Computed values

Calculations on B2 Hf1 Ni1 O6 (C2/c, No. 15) with r2SCAN+U yield a mean atomic volume of 8.9 Å3/atom.